First-principles data

| Compound | Symmetry | Functional | Lattice constant a [angstrom] | Lattice constant b [angstrom] | Unit-cell edge length c [angstrom] | Mass density [g/cm^3] | Mean NN distance [angstrom] | β angle of the conventional unit cell [degrees] |
|---|---|---|---|---|---|---|---|---|
| KNaTl2O2 | Cm | r²SCAN | 12.78 | 3.558 | 6.046 | 6.318 | 2.399 | 105.9 |